DFT results

We ran MACE-MPA-0 (machine-learned potential) on a neutral O vacancy in Al2O3 in R-3 (40-atom cell, O-rich) and found that its defect formation energy is 7.68 eV.

We ran PBE on Al substituting for Co in TiNbCo4 in F-43m (1 in 16) and found that its lattice constant a is 6.712 Å, its mean distance from the doped site to its 6 nearest neighbours is 2.388 Å and its change in volume per atom is 0.995 %.

We ran PBE on the (0001) surface of corundum-type Ti2O3 in R-3c (4.6 Å film) and found that its density of states within about 0.2 eV of the Fermi level is 0.628 states/eV per atom.

When the (110) face of PbSc$_2$Zn in P4/mmm (9.8 Å slab) is calculated with PBE, the density of states within about 0.2 eV of the Fermi level is 1.089 states/eV per atom.

We ran r2SCAN on the neutral tin self-interstitial ($\mathrm{Sn_{i}}$) in Ge$_3$Sn in P$\bar{4}$m2 (germanium-rich, 32 atoms/cell) (remark: doubtful: it includes the strain energy of another functional's geometry) and found that its defect formation energy is 3.40 eV.

We ran HSE06@PBE on the (100) face of α-cristobalite-like carbon dioxide in P4$_1$2$_1$2 (4.0 Å slab) and found that its ionization energy is 9.39 eV.

We ran PBE on O$_6$PbSrTiZr in Pmm2 and found that its density is 6.337 g/cm³, its mean distance to the nearest neighbour is 2.063 Å, its lattice constant a is 5.672 Å, its lattice constant b is 5.697 Å, its lattice constant c is 4.298 Å and its mean distance from Pb to its 4 nearest neighbours is 2.555 Å.

When the (100) face of hafnium germanate in Cmmm (6.6 Å slab) is calculated with HSE06@PBE, the calculated smallest direct gap is 3.127 eV.

We ran rev-vdW-DF2 on CHfNNb in R3m and found that its density of states within about 0.4 eV of the Fermi level is 0.323 states/eV per atom.

When a neutral magnesium monovacancy ($\mathrm{V_{Mg}}$) in byströmite (magnesium antimonate) (cell size N$_{atoms}$ = 36) is calculated with PBEsol (remark: doubtful: the moment doesn't fit the electron count, so bands are partly filled on this k-mesh), the net spin moment of the cell is 1.05 μB and the largest spin moment on one atom is 0.349 μB.

We ran LDA on the (010) surface of FeNiB2 in Pmc21 (11.7 Å film) (remark: doubtful) and found that its density of states within about 0.2 eV of the Fermi level is 0.615 states/eV per atom.

We ran r2SCAN on AlAsGa$_2$InSb$_3$ in Cm and found that its volume is 28.9 Å³/atom.

We ran MACE-MPA-0 (machine-learned potential) on FeHf$_3$Sc$_3$Te$_2$ in Amm2 and found that its volume is 21.5 Å³/atom.

We ran r2SCAN on trigonal Cd6SeSTe4 in P3, no. 143 and found that its density is 5.538 g/cm³, its mean distance to the nearest neighbour is 2.688 Å, its lattice constant a is 7.799 Å, its lattice constant c is 7.376 Å, its mean distance from Se to its 4 nearest neighbours is 2.694 Å and its mean distance from S to its 4 nearest neighbours is 2.585 Å.

We ran r2SCAN on a neutral arsenic monovacancy ($\mathrm{V_{As}}$) (site 1 of 4) in AlAs$_4$Ga$_3$ in P3m1 (cell size N$_{atoms}$ = 32) and found that its mean outward shift of the defect site's first shell of neighbours is -0.150 Å and its largest shift of a host atom is 0.514 Å.

We ran PET-OMat-S (machine-learned potential) on Hf4Tl2Sn in Cmmm and found that its volume is 22.5 Å³/atom.

When a neutral selenium antisite on the tungsten site ($\mathrm{Se_{W}}$) in NbSe$_2$Te$_2$W in P3m1 (cell size N$_{atoms}$ = 24) is calculated with rev-vdW-DF2, the density of states within about 0.4 eV of the Fermi level is 0.627 states/eV per atom.

When the (11$\bar{2}$0) face of AsGaInP in P3m1 (4.1 Å slab) is calculated with r2SCAN+D3(BJ) (remark: doubtful: it includes the strain energy of another functional's geometry), the surface energy is 0.63 J/m2.

When a sheet of rhombohedral CrCl3 in R-3 (2 layers) is calculated with r2SCAN, the electron affinity is 4.94 eV.

When AlN$_2$Sc in P4/mmm is calculated with revPBE (remark: doubtful: it includes the strain energy of another functional's geometry), the energy of mixing from ScN and AlN in the Fm-3m structure is 183.0 meV/atom.

When MnS$_2$Zn in P4/mmm is calculated with PBE, the net moment is 1.19 μB/atom.

When an ultrathin sheet of 2H-tungsten(IV) telluride (3L) is calculated with HSE06@PBE, the ionization energy is 4.74 eV.

We ran r2SCAN+SOC on the (111) face of bcc indium metal (6.6 Å slab) (remark: doubtful) and found that its density of states at the Fermi level is 0.507 states/eV per atom.

We ran r2SCAN on a substitutional zirconium impurity at the titanium site ($\mathrm{Zr_{Ti}}$) in NbO$_4$Ti in Pmma (on 1 of 4 sublattice sites) and found that its lattice constant a is 3.918 Å, its lattice constant b is 6.225 Å, its lattice constant c is 9.205 Å, its mean distance from the doped site to its 5 nearest neighbours is 2.028 Å and its change in volume per atom is 3.041 %.